First-principles data

- Ti(OiPr)4 adsorbed on fluorinated rutile SnO2(110), with 4.7 terminal F and 4.7 bridging F per nm², coverage 0.58 per nm², intact: r²SCAN+rVV10 (remark: the gap nearly closes, so it's sensitive to the cell and method) dispersion component of the adsorption energy from the nonlocal correlation functional -0.79 eV